LDA predicts that rock salt zinc telluride has an energy of formation of -0.2 eV per atom. In experiments on ZnTe (F-43m), the formation enthalpy is -0.6182 eV/atom (298 K).